DFT results

Sr8Bi4OF2 (I4/mmm), Sn substituting for Bi (14-fold site), 1 in 8 by DD-RSH-CAM (remark: doubtful: a missing or small moment may come from starting with too little spin, or none) => calculated largest spacing between adjacent energy levels near the Fermi level 0.909 eV, total magnetic moment per cell 0.000 μ_B, largest single-site spin moment (m_max) 0.000 μ_B
ordered In0.25Ga0.5Al0.25P (P1, triclinic) by MS2 => calculated largest spacing between adjacent energy levels near the Fermi level 0.942 eV, calculated energy gap between occupied and unoccupied states 0.942 eV
škáchaite (CaCoC2O6), N_O, 1 in 24 by HISS => calculated largest spacing between adjacent energy levels near the Fermi level 4.279 eV, calculated energy gap between occupied and unoccupied states 4.279 eV, total magnetic moment per cell 13 μ_B, largest single-site spin moment (m_max) 2.758 μ_B
K3NaMo2O8 (P-3m1) by DD-RSH-CAM => calculated largest spacing between adjacent energy levels near the Fermi level 8.918 eV, calculated energy gap between occupied and unoccupied states 8.918 eV
PbSnS2 (R-3m, rhombohedral), V_Sn[0], 32-atom cell by DFT-HSE06 => calculated largest spacing between adjacent energy levels near the Fermi level 0.490 eV, calculated energy gap between occupied and unoccupied states 0.490 eV [experimental value: undoped PbSnS2 (Pnma): optical gap = 1.05 eV]
ZnP2O4H4 (Pmma, orthorhombic), V_H[0] (site 1 of 2), 44-atom cell by HSE03 => calculated largest spacing between adjacent energy levels near the Fermi level 2.623 eV, calculated energy gap between occupied and unoccupied states 2.623 eV, total magnetic moment per cell 1 μ_B, largest single-site spin moment (m_max) 0.106 μ_B
MgSO4 (Pmn21), neutral O vacancy (site 1 of 3), 24-atom cell by DFT-HSE06 => calculated largest spacing between adjacent energy levels near the Fermi level 7.150 eV, calculated energy gap between occupied and unoccupied states 7.150 eV
HgZn2SSe2 (P3m1, trigonal) by TASK => calculated largest spacing between adjacent energy levels near the Fermi level 1.190 eV, calculated energy gap between occupied and unoccupied states 1.190 eV